DFT results

Compound  Space group  Method  Remark  ΔH_mix relative to Pb2MoO5 (I4mm) and Ca2MoO5 (I4mm) [meV atom⁻¹]
CaPb3Mo2O10  Pmm2  r²SCAN+rVV10  doubtful: the cell and its end members may not have kept one structure  0.086